First-principles data

At the r2SCAN+rVV10 level, MgBeI4(210) in I222 shows an E_surf of 0.10 J/m2. According to DFT (r2SCAN), ZnAl3GeN5 in P1 has a compression modulus of 200 GPa.